| Crystal | Symmetry | System | Functional | Remark | Result |
|---|---|---|---|---|---|
| amorphous HfO2 with 6.7 OH per nm² | - | reaction [C6H6N]* + HfCl4 → Cl* + [C6H6N]HfCl3 at a full inhibitor layer of aniline (bound by aniline + OH* → C6H6N* + H2O; 4.2 per nm²), 1.19 nm² cell, gas at 10 Pa | transition-state theory on HSE06-D3(BJ)//r2SCAN+rVV10 | not checked against measurements; from a constrained structure, not a true saddle; one patch of a glass that a learned potential made; with estimated vibrations | log10 of the net rate per site in s⁻¹, ignoring competing reactions (150 °C) -8.4; log10 of the net rate per site in s⁻¹, ignoring competing reactions (250 °C) -7.2; log10 of the net rate per site in s⁻¹, ignoring competing reactions (350 °C) -6.3 |
| polar Pca2₁ phase of ZrO2 with 3.12 cat.% Mg and compensating vacancies on 1.56% of O sites | - | (001) film at +2% biaxial strain, one quasi-random Zr31MgO63 cell, single domain, axis 1 the long one and 3 along the polarization as counted from fluorite | r2SCAN meta-GGA | not checked against measurements | piezoelectric constant e33 -1.95 C/m²; piezoelectric constant e31 -3.21 C/m²; piezoelectric constant e32 -2.17 C/m²; piezoelectric constant e15 -0.58 C/m²; piezoelectric constant e24 0.52 C/m² |
| outward diffusion of H at the Ru/Si-terminated CsCl-type RuSi(110) surface | - | 1.4 H atoms/nm², from its most stable site up to 2.15 Å deep to that on the surface, no tunneling | RPBE + harmonic transition-state theory on rescaled rev-vdW-DF2 geometries and vibrations | not checked against measurements | log10 of the rate constant in s⁻¹ (200 °C) 13.0; log10 of the rate constant in s⁻¹ (300 °C) 13.1; log10 of the rate constant in s⁻¹ (400 °C) 13.1 |
| sapphire (Al2O3) | - | N_i, charge 0, spin 1/2, about C1 symmetry, nucleus: O with 4 Al at 1.83 to 2.08 Å, 2.35 Å from the atom with the most spin | HSE06 hybrid DFT | - | isotropic ¹⁷O hyperfine coupling a -16.2 MHz; axial ¹⁷O hyperfine coupling b (A∥ = a + 2b) -5.50 MHz; net spin on the atom (in its Voronoi cell) 0.030 electrons; net s spin on the atom (in its PAW sphere) 0.002 electrons; net p spin on the atom (in its PAW sphere) 0.025 electrons |
| bond scission of adsorbed CH2NCH that gives CH2NC* and H* on copper (111) | - | - | harmonic transition-state theory on RPBE//rev-vdW-DF2 | - | log10 of the forward rate constant in s⁻¹ (200 °C) 8.1; log10 of the forward rate constant in s⁻¹ (300 °C) 9.2; log10 of the forward rate constant in s⁻¹ (400 °C) 10.0; log10 of the backward rate constant in s⁻¹ (300 °C, per site at unit coverages) 6.1 |
| gas-phase reaction RuCpEt(CO)2 + NH3 → RuEt(NH2)(CO)2 + CpH | - | - | transition-state theory on r2SCAN-D4//ωB97M-V | not checked against measurements; the saddle lies below the separated products; the barrier from the reactants' complex may be much higher | log10 of the rate per molecule in s⁻¹ under 100 Pa of the co-reactant (200 °C) -12.8; log10 of the rate per molecule in s⁻¹ under 100 Pa of the co-reactant (300 °C) -10.2; log10 of the rate per molecule in s⁻¹ under 100 Pa of the co-reactant (400 °C) -8.3 |
| Cu substituting for Si at the coincidence interface of Si-terminated CoSi2(111) with Ta-terminated WC-type TaN(0001) | - | one solute atom per 0.86 nm², matched at 7:12 surface cells, rotated by 10.9°, TaN strained by -2.2% and -2.2% | DFT (PBEsol) | the same calculation in r2SCAN missed its lab check; an idealized interface, with no sites tried inside the TaN; the conductor would break within itself first | Rice-Wang change in the work of separation per solute atom (negative if embrittling) (solute on the CoSi2 fracture surface) 0.55 eV |
| aqueous conversion of [TiO(C4H6O6)(H2O)4]²⁺ (octahedral, singlet, ligand bound by 1 carboxyl O, protonated at alcohol O ×2 and carboxyl O ×2) to [Ti(C4H5O6)(OH)(H2O)3]²⁺ (octahedral, singlet, ligand bound by 1 alcohol O and 1 carboxyl O, protonated at alcohol O and carboxyl O ×2) | - | balanced by liquid water; ligand, in any protonation state: L-tartrate | ωB97M-V/SMD//B3LYP-D4 with 12 explicit outer waters and a learned potential's vibrations | not checked against measurements; unsure by about 10 kJ/mol | standard Gibbs energy change at 25 °C 1.0 kJ/mol |
| amorphous InGaZnO4 | - | O atom (bonded to 2 In, 1 Ga and 1 Zn; 2.95 Å from the defect) at an O vacancy holding one H (charge +1; as H on metal; the missing O was bonded to 1 In, 1 Ga and 1 Zn; nearest metals Ga at 1.7 Å, Zn at 2.1 Å, In at 2.3 Å, Zn at 2.8 Å and Zn at 3.0 Å) | HSE06 on r2SCAN geometries | such values missed their lab check; a learned potential made the glass | quadrupole coupling C_Q of ¹⁷O 3.51 MHz |
| the reaction SiI2N(C(CH3)(NCH3))(CH3)* → SiIN(C(CH3)(NCH3))(CH3)* + I* on Si-terminated CoSi2(111) | - | - | r2SCAN+rVV10//rev-vdW-DF2 | not checked against measurements | reaction energy (each species adsorbed separately) -0.54 eV |
| (110)-oriented silicon with hydrogen surface termination outside the reaction site | - | band of the Si-Cl stretch of Cl bonded to Si (one mode per cell) at the reacting site before the step SiH2Cl* → SiH* + HCl(g) (at two bonded surface atoms (Ge-SiH2Cl and Ge-H)), 1.3 nm² cell | r2SCAN+rVV10 | - | mean length of the stretching bonds 2.065 Å; Cartesian force constant between the bond's two atoms (along the bond) 14.3 eV/Å² |
| CuAu-ordered GaAlAs2 | P-4m2 | interstitial N, an ordered alloy | HSE06 hybrid DFT | a lower state may be missing; this method missed its lab check on levels | zero phonon line (hole capture at charge -1) 0.96 eV; relaxation energy (hole capture at charge -1) 0.49 eV; mean phonon energy (hole capture at charge -1) 36 meV; lower bound on the Huang Rhys factor (hole capture at charge -1) 13.6; classical barrier to nonradiative capture (hole capture at charge -1) 0.11 eV; emission peak if radiative (hole capture at charge -1) 0.47 eV |
| tetragonal intermetallic PtCd | P4/mmm, no. 123 | - | RPBE + Boltzmann transport with electron-phonon scattering | the same calculation in r2SCAN missed its lab check | phonon-limited resistivity at 295 K (along a) 5.56 μΩ cm; phonon-limited resistivity at 295 K (along c) 3.21 μΩ cm; phonon-limited resistivity at 295 K (from the conductivity's mean over directions) 4.47 μΩ cm; electron mean free path at 295 K, as ρλ over the phonon-limited resistivity 26.0 nm |
| orthorhombic titanium silicide (TiSi2) | Fddd, no. 70 | Nb_Si, with a the shortest axis and c the longest | RPBE + defect scattering theory | not checked against measurements | residual resistivity in the dilute limit (averaged over directions) 30.2 μΩ cm per at.% |
| tetragonal (P42/nmc) ZrO2 | - | stress-free | DFT-LDA | the same calculation in r2SCAN+rVV10 missed its lab check | energy relative to the polar Pca21 phase 10.1 meV per formula unit |
| α-quartz SiO2 | P3_221, no. 154 | Te_O, net spin 1 μB at charge +3 and 2 μB at charge +2 | HSE06 hybrid DFT | it has rearranged away from the named sites; an unsure charge correction; the carrier changes its orbital on the way; such barriers missed their lab check, and real ones can be far lower | classical capture barrier from the configuration-coordinate curves (hole capture at charge +2) 0.29 eV; Marcus capture barrier (hole capture at charge +2) 0.25 eV |
| gas-phase dissociation SiF2(NHtBu) → SiF(NHtBu) + F | - | - | PBE0-D3(BJ)//ωB97X-D3(BJ) | not checked against measurements | bond dissociation energy at 0 K 4.54 eV |
| acetic acid/Ti(0001) adsorption system with a clean substrate surface | - | coverage 0.84 per nm², intact | rev-vdW-DF2 | the same calculation in r2SCAN+rVV10 missed its lab check; the program warned about an electronic state; at best metastable, as a reacted form is lower in r2SCAN+rVV10 | adsorption energy (negative if bound) -2.78 eV |
| amorphous Ga-Zn oxide (Ga:Zn = 1:5) | - | O atom (bonded to 2 Ga and 1 Zn; 3.38 Å from the defect) at an O vacancy holding one H (charge +1; as H on metal; the missing O was bonded to 1 Ga and 3 Zn; nearest metals Zn at 1.5 Å, Zn at 2.1 Å, Zn at 2.1 Å, Ga at 2.4 Å and Zn at 3.4 Å) | HSE06 on r2SCAN geometries | such values missed their lab check; a learned potential made the glass | quadrupole coupling C_Q of ¹⁷O 4.16 MHz |
| monoclinic (P21/c) Hf0.5Zr0.5O2 with Y on 6.25% of the cation sites and compensating vacancies on 1.56% of the O sites | - | clamped to the polar phase's (001) plane at -1% biaxial strain, in its own lowest orientation, one quasi-random Hf15Zr15Y2O63 cell | DFT-LDA | not checked against measurements | shortest edge of the pseudocubic cell 4.962 Å; middle edge of the pseudocubic cell 5.155 Å; longest edge of the pseudocubic cell 5.295 Å |
| the reaction Ru(CH2CHCHCH2)(CO)3* → Ru(CO)3* + CH2CHCHCH2* on Ru(0001) | - | - | RPBE//rev-vdW-DF2 | - | activation barrier from the adsorbed reactant 0.30 eV; energy of the transition state relative to the gas-phase reactant -1.31 eV |
| gaseous WCl2Br⁻ | - | quintet, anion of: bromodichlorotungsten | r2SCAN-D4//ωB97X-D3(BJ) | the triplet is spin-contaminated, so the true gap may differ much | electronic energy of the triplet relative to the quintet 0.46 eV |
| hydrogenated a-SiCN containing 39 atom % H (Si36N22C28H54 supercell) | - | one Ne atom | transition-state theory on r2SCAN on r2SCAN+rVV10 geometries | not checked against measurements; the glass is a bond-switching model; uncertain by an order of magnitude or more; a real film may be far more permeable | log10 of the permeability in mol/(m s Pa) (dilute gas, 25 °C, median over 5 cells) -17.2; log10 of the permeability in mol/(m s Pa) (dilute gas, 200 °C, median over 5 cells) -15.8; log10 of the permeability in mol/(m s Pa) (dilute gas, 400 °C, median over 5 cells) -15.1 |
| 4H-SiC | P63mc | N on C's site next to a vacancy of C, 4H polytype, charge 0, spin 1/2, on the hexagonal site of C and the quasi-cubic site of C, about Cs symmetry, nucleus: Si with 3 C at 1.88 to 1.92 Å and 1 Si at 2.63 Å, with the most spin, mean of 2 alike | HSE06 hybrid DFT | the isotropic part lacks core polarization | isotropic ²⁹Si hyperfine coupling a -219 MHz; axial ²⁹Si hyperfine coupling b (A∥ = a + 2b) -30.1 MHz |